Computed values

According to HISS, vacant O site near the boundary between non-crystalline Al2O3 and non-crystalline In3GaZn2O8 (a-In3GaZn2O8 side, 1.1 Å from interface 1, local coordination 1 Ga + 1 In + 1 Zn) (remark: one site in one model; one charge is only metastable; the glass itself may hold the carrier; includes a wider rearrangement of the stack; not converged with the cell's size; the same calculation in HSE06 missed its lab check) has a (+1/0) charge transition level above the VBM of amorphous In3GaZn2O8 of 3.33 eV.
According to HSE06, O interstitial near the amorphous HfO2/amorphous In3GaZn2O8 interface (d = 5.9 Å from interface 1 into a-HfO2, first shell: 2 Hf / 1 O (charge +2), 3 Hf (charge -2)) (remark: one site in one model; the glass itself may hold the carrier; includes a wider rearrangement of the stack; the defect moves or rebonds away from this site; not converged with the cell's size; this method missed its lab check) has a (+2/0) charge transition level above the VBM of amorphous In3GaZn2O8 of 0.27 eV, an E_c − E(+2/0), amorphous In3GaZn2O8 of 1.99 eV, a (+2/0) charge transition level above the VBM of amorphous HfO2 of 0.75 eV, an E_c − E(+2/0), amorphous HfO2 of 4.81 eV, a (0/-2) charge transition level above the VBM of amorphous In3GaZn2O8 of 1.47 eV and an E_c − E(0/-2), amorphous In3GaZn2O8 of 0.79 eV.